Simulation summary

Task: estimate the r2SCAN meta-GGA result for the (110) surface of Nb5CrMn4 [P4/mmm] (6.4 Å film).
Answer: ⟨d$_{NN}$⟩ 2.623 Å, vertical distance between the film's topmost and bottommost nuclei 4.726 Å and minimum distance between any two atoms 2.596 Å

Q: What does r2SCAN meta-GGA give for BaSnCuSe$_3$(010) surface [No. 11] (8.3 Å thick)?
A: The ⟨d$_{NN}$⟩ is 2.609 Å, the vertical distance between the film's topmost and bottommost nuclei is 6.357 Å and the minimum distance between any two atoms is 2.370 Å.

Task: estimate the r2SCAN meta-GGA result for the (11-20) surface of Hf2PSe [R3m] (3.6 Å film).
Answer: ⟨d$_{NN}$⟩ 2.524 Å, vertical distance between the film's topmost and bottommost nuclei 2.938 Å and minimum distance between any two atoms 2.475 Å

Q: What does r2SCAN meta-GGA give for PdZrSb$_2$(100) surface [No. 129] (8.5 Å thick)?
A: The ⟨d$_{NN}$⟩ is 2.783 Å, the vertical distance between the film's topmost and bottommost nuclei is 6.883 Å and the minimum distance between any two atoms is 2.589 Å.